Simulation summary

Cu(111) (clean surface), reaction RuCp2 → C10H9Ru* + H* (by C-H scission; RuCp2 = bis(cyclopentadienyl)ruthenium) at a full inhibitor layer of 3-hexyne (bound by hexyne → C6H9* + ½ H2; 2.7 per nm²), less one molecule per cell,, surface cell area 1.48 nm²
functional: r²SCAN+rVV10
remark: an unconfirmed saddle; the inhibitors move aside, over an unknown barrier
transition-state Bader charge of the reacting Cu atom: 0.19 e
transition-state Bader charge of the reacting C atom: -0.28 e
transition-state Bader charge of the reacting H atom: -0.09 e